Bi1 Ir1 Pd2 Sb1 Te1 (Pnma, No. 62) by DFT (PBEsol) -> volume per atom 20.8 Å3/atom
(331)-oriented ordered ZnSe0.875S0.125 surface (F-43m, No. 216) by DFT (r2SCAN) -> surface energy γ 0.58 J/m²